formula & case & theory & remark & result \\
\hline
the gas-phase dissociative electron attachment e⁻ + SeHBr → SeH + Br⁻ & - & PBE0-D3(BJ)//ωB97X-D3(BJ) & not checked against measurements & 0 K thermochemical limit for the reaction -1.11 eV \\
aqueous conversion of [Cd(CH2N5)(H2O)5]⁺ (distorted octahedral, singlet, ligand bound by 1 ring N) to [Cd(CH2N5)(H2O)4]⁺ (square pyramidal, singlet, ligand bound by 1 ring N) & balanced by liquid water; ligand, in any protonation state: 5-aminotetrazolate & ωB97M-V/SMD//B3LYP-D4 with no outer waters & not checked against measurements & standard Gibbs energy change (ΔG°, 25 °C) 7.1 kJ/mol \\
H/Si₀.₅Ge₀.₅(100)-(2×1) with two H per dimer, one on each atom & Cl atom (in Cl3Hf; bonded to Hf; one of 3 alike) of the adsorbed product of the step Si-H* + HfCl4 → Si-HfCl3* + HCl, coverage 0.82 per nm² & r2SCAN+rVV10 & one random arrangement of the alloy; the product may have lower forms & d_Cl-Hf 2.30 Å; perpendicular height above the outermost heavy atom of the adsorbate-free substrate 2.8 Å \\
slab of hexagonal wurtzite GaN(0001) in contact on both sides with the (0001) surface of short-circuited ruthenium electrodes & 8 cation planes thick, hcp Ru strained to fit the film, abrupt single-domain model & RPBE on r2SCAN+rVV10 geometries & not checked against measurements & E⊥ in the film (normal to the film plane, negative if opposing P) 2.9 MV/cm \\
In-N scission intermediate (InN model cluster: In(OH)₂(H₂O)-NH₂, etchant: HBr, solvent: water) & 3 further explicit waters, etchant at 1 mol/L, its parts already together, a path on which the metal first binds the new group; at this point: with the bond whole and a new group other than water on the metal & ωB97M-V/SMD//B3LYP-D4 & - & In(central)–N(leaving) Wiberg index 0.37; IAO-derived charge of the indium center 1.43 e; intrinsic atomic orbital (IAO) charge of the departing nitrogen -0.81 e; In–Br Wiberg index for the newly created bond 0.66 \\
solid Rh(C7H9O2)3 (C7H9O2 has SMILES CC(=O)C1=C([O-])CCC1) & molecular crystal, space group P21/c, 4 formula units per primitive cell, hypothetical packing copied from the Al analogue & PBE0-D4//rev-vdW-DF2 & the same calculation in rev-vdW-DF2 missed its lab check on differences between like compounds & electronic energy change on sublimation (no vibrational terms) 168.0 kJ/mol; approximate solid-to-gas enthalpy change at 298 K (static energy change − 2RT) 163.0 kJ/mol; D4 London dispersion contribution to the sublimation energy (no vibrations) 180.8 kJ/mol \\
the gas-phase dissociative ionization e⁻ + Nb(NH2)5 → Nb(NH2)4⁺ + NH2 + 2 e⁻ & - & r2SCAN-D4//ωB97X-D3(BJ) & not checked against measurements & 0 K thermochemical limit for the reaction 8.24 eV \\
fluorinated bixbyite In2O3(111), with 3.4 F per nm² & reaction In(OCH3)2* + F* + Si(CH3)3(OCH3)(g) → In(OCH3)3* + SiF(CH3)3(g) at a top In atom (originally bonded to 3 O and 3 F), 1.78 nm² cell & RPBE//r2SCAN+rVV10 & not checked against measurements & reaction energy of ligand uptake -0.14 eV \\
methylated amorphous SiO₂ with 2.8 × 10¹⁴ Si-CH₃/cm² and 1.4 × 10¹⁴ OH/cm² (SiOCH model) & reaction OH* + imidazole → N2C3H3* + H2O, 1.45 nm² cell, gas at 10 Pa & transition-state theory on rev-vdW-DF2//r2SCAN+rVV10 & not checked against measurements; one patch of a glass that a learned potential made; the slab may have a lower form & Arrhenius-form activation energy for release of the gaseous product from the surface at 250 °C 0.38 eV; log10(k_des/s⁻¹) of the gaseous product at 250 °C 11.4 \\
non-crystalline Ga-Zn oxide of metal composition Ga:Zn = 5:1 & O atom (bonded to 3 Ga; to 4 Ga without the defect; 2.32 Å from the defect) at an O vacancy (charge 0; the missing O was bonded to 2 Ga and 2 Zn; nearest metals Zn at 1.6 Å, Ga at 1.6 Å, Zn at 2.2 Å, Ga at 2.3 Å and Ga at 3.2 Å) & LAK on r2SCAN geometries & such values missed their lab check; a learned potential made the glass & ¹⁷O quadrupole coupling constant (C_Q) 5.19 MHz \\
decomposition of adsorbed Ti(N(CH₃)₂) to an adsorbed Ti atom and adsorbed N(CH₃)₂ on the Al-terminated (110) surface of Al₃Ti & - & rev-vdW-DF2 & the program warned about an electronic state & dTS(Ti-N), breaking bond 2.89 Å; abs(ν_imag) at the TS, rigid slab 114 cm^-1; transition-state net Bader charge of the adsorbate -0.20 e; ZPE correction to Ea,fwd -0.03 eV \\
amorphous In-Ga-Zn oxide (In:Ga:Zn = 2:3:1) & O atom (bonded to 2 Ga and 1 Zn; 3.07 Å from the defect) (the lower in coupling of 2 such) at an O vacancy holding one H (charge +1; as H on metal; the missing O was bonded to 1 In and 2 Ga; nearest metals Ga at 1.8 Å, In at 2.2 Å, Ga at 2.9 Å, Ga at 3.4 Å and Ga at 3.6 Å) & LAK on r2SCAN geometries & such values missed their lab check; a learned potential made the glass; includes a lasting rearrangement of the glass; the sign means little, as η is near 1 & ¹⁷O quadrupole coupling constant (C_Q) 4.57 MHz \\